When RbCu2TaS4 in Ama2 is calculated with r²SCAN, the c-axis lattice thermal conductivity at room temperature from the Boltzmann transport equation with r2SCAN is 1.30 W/(m·K).
When TiSnO4 in P-42_1m (temperature: 300, grain: 20) is calculated with r²SCAN, the c-axis lattice thermal conductivity at room temperature from the Boltzmann transport equation with r2SCAN is 7.38 W/(m·K).